DFT results

TaWN2 (P4/mmm)
functional: GGA-PBEsol
E_form: -0.50 eV/atom

MoReS₂Se₂ (Pm)
functional: PBE+D3(BJ)
E_form: -0.58 eV/atom

InBN2 (Cmm2)
functional: rev-vdW-DF2
E_form: 0.03 eV/atom

ordered Hf₀.₂₅Zr₀.₂₅Ti₀.₅O₂ (Pmmm)
functional: r²SCAN
E_form: -3.46 eV/atom

CaFeSi₂O₆ hedenbergite, spins ferromagnetic
functional: r²SCAN
remark: doubtful: it includes the strain energy of another functional's geometry
E_form: -2.83 eV/atom
experiment: CaFeSi2O6 (hedenbergite, C2/c): formation enthalpy -2838.8 kJ/mol (298.15 K)

ZrSi₃C₂Ge₂ (P3m1)
functional: GGA-PBE
remark: doubtful: it includes the strain energy of another functional's geometry
E_form: 0.07 eV/atom

LiReSbBi (I4/mmm)
functional: r²SCAN
remark: doubtful: it includes the strain energy of another functional's geometry
E_form: 0.29 eV/atom

Rb2CuBiF6 (P4/mmm)
functional: PET-MAD-S 1.6 (machine-learned potential)
E_form: -2.41 eV/atom

HfZrCrN₃ (P3m1)
functional: SCAN
remark: not the ground state; doubtful: it includes the strain energy of another functional's geometry
E_form: -1.59 eV/atom

CdBe3S4 (P3m1)
functional: PET-OMat-S+D3(BJ) (machine-learned potential)
E_form: -0.92 eV/atom

AlB₃P₄ (Pmm2)
functional: LDA
remark: doubtful: it includes the strain energy of another functional's geometry
E_form: 0.13 eV/atom

TlAlSb₂ (P4̄m2)
functional: r²SCAN
remark: doubtful: it includes the strain energy of another functional's geometry
E_form: -0.06 eV/atom

BAl₄As₃Sb₂ (R3m)
functional: GGA-PBEsol
E_form: -0.01 eV/atom

ordered Sn₀.₅Ge₀.₅O (P4/nmm)
functional: WC
remark: doubtful: it includes the strain energy of another functional's geometry
E_form: -1.23 eV/atom

Mg2STe (P3m1)
functional: PET-OMAD-S (machine-learned potential)
E_form: -1.07 eV/atom

BiInSe₂Te (R3m)
functional: SevenNet-l3i5+D3(BJ) (machine-learned potential)
E_form: -0.37 eV/atom